DFT-r2SCAN run on SnAgMg2 (space group P4/mmm, tetragonal) finished: optical absorption per unit volume of a small spherical particle in water between 400 and 700 nm = 10 μm²/μm³, optical absorption per unit volume of a small spherical particle in water between 700 and 1350 nm = 4.5 μm²/μm³